Computed values

| Formula | System | Method | Remark | Average tail tilt angle from the surface normal [deg] |
|---|---|---|---|---|
| Si(110), with one H on each top Si atom | ordered monolayer of the alkyne C10H18 (Si-H* + R-C≡CH → Si-CH=CHR*, R = octyl), 3.19 molecules per nm², 2 per cell | rev-vdW-DF2 | this kind of calculation missed its lab check; such tilts were far too large | 56.5 |
| hydroxyl-covered (0001) plane of α-phase Al2O3 with 15.3 × 10¹⁴ bridging OH groups per cm² | ordered monolayer of the aminosilane C15H33NSi (O-H* + R-SiMe2(NMe2) → O-SiMe2R* + HNMe2, R = undec-10-enyl), surface density 2.04 molecules per nm², 2 in each cell | rev-vdW-DF2 | this kind of calculation missed its lab check; such tilts were far too large | 61.5 |
| bare GaN(10-10) | ordered monolayer of the carboxylic acid C12H24O2 (R-COOH → RCOO* + H*, R = undecyl, H* on a surface anion), 2.43 molecules per nm², 2 per cell | rev-vdW-DF2 | this kind of calculation missed its lab check; such tilts were far too large | 66.5 |
| clean Ta(110) single-crystal surface | ordered monolayer of the thiol C6HF5S (R-SH → RS* + ½ H2, R = pentafluorophenyl), surface density 3.26 molecules per nm², 2 in each cell | rev-vdW-DF2 | this kind of calculation missed its lab check; such tilts were far too large; a ring has leant over, and binds through its carbons | 51.5 |